Calculated properties

## tetragonal Sr4As2O [I4/mmm], (101) facet, top layer SrO, then Sr, from the bulk band edges
DFT-HSE06 results
VBM depth below vacuum: 2.51 eV